Computed values

We ran HSE06 on the Nb–Si complex (Nb_{Zr}–Si_{Zr}) in monoclinic ZrO₂ (charge -1, spin 1, about C1 symmetry, nucleus: Nb with 7 O at 2.15 to 2.30 Å, part of the defect and with the most spin) (remark: transition-metal guests' couplings missed their lab check; the orbital term is left out, and may be large) and found that its anisotropic hyperfine constant b of ⁹³Nb (A∥ = a + 2b) is 27.3 MHz.